Simulation summary

Tl2NbIO6 (R3m) was studied in WC (remark: doubtful: it includes the strain energy of another functional's geometry), where its E_mix (ref. TlIO₃ and TlNbO₃, both R3m) equals 72.89 meV/atom.